Computed values

formula; symmetry; functional; calculated min. direct gap (G0W0, incl. SOC) [eV]; calculated ΔE_g (direct minus fundamental, SOC-corrected G0W0) [eV]
Sr4TiN4; P-1; G0W0 from r2SCAN (with r2SCAN's spin-orbit coupling added); 2.18; 0.20
barium metavanadate; C222; G0W0 from r2SCAN (with r2SCAN's spin-orbit coupling added); 5.16; 0.06
Ca2CdSe3; Cc; G0W0 from r2SCAN (with r2SCAN's spin-orbit coupling added); 3.76; 0.00
SrZn2P2; P-3m1; G0W0 from r2SCAN (with r2SCAN's spin-orbit coupling added); 1.87; 0.22